Crystal  Space group  System  Method  Remark  Result
UNi5  F-43m  biaxially strained by +4.5% in the (111) plane  DFT (r2SCAN)  without LO-TO splitting  maximum zone-center phonon frequency (no LO-TO splitting) 387 cm⁻¹
Mg2InN  R-3m  -  hybrid DFT (HSE06)  -  formation energy -0.47 eV per atom
Ti2HfVN4  R3m  biaxially strained by +1.5% in the (0001) plane  DFT (r2SCAN)  -  strain along the (0001) plane normal -1.065 %
PbH4O2Br2  C2/m  -  hybrid DFT (HSE06)  -  computed VBM–CBM gap 4.29 eV
GeBiSbSe4  -  freestanding sheet  rev-vdW-DF2  -  E_vac − E_CBM 5.01 eV
Mn2CoMg  F-43m  in the Mn2CoAl lattice  WC  doubtful  net spin moment 0.27 μB/atom
SrLiP  P63/mmc  -  WC  -  elastic constant C33 74.69 GPa; elastic constant C44 42.31 GPa; ν_VRH 0.175; longitudinal sound velocity vl (polycrystalline) 5.653 km/s; speed of sound (shear waves, polycrystal) 3.550 km/s; θD^el 416.6 K
MgCu2SiSSe3  Cm  (001)-plane biaxial strain: +1.6%, cell clamped out of plane  MS2  -  CBM effective mass 0.17 m_e
YIr2Zn3  P6/mmm  -  r2SCAN+rVV10  -  average DOS within approximately ±0.2 eV of the Fermi level 0.856 states/eV per atom
ZnSiO3  Pnma  -  WC  -  CBM effective mass 0.33 m_e
PbCdF4  C2/m  in the PbCuF4 lattice  DFT (PBEsol)  -  direction-averaged hole mass mh (harmonic mean) 3.773 m_e; G_VRH 18.09 GPa; Young's modulus (Voigt–Reuss–Hill average) 49.01 GPa; ν_VRH 0.354; longitudinal sound velocity vl (polycrystalline) 3.336 km/s
Nb3Mo3SnGe  R3  -  PET-OMAD-S (machine-learned potential)  -  atomic volume 16.4 Å³ per atom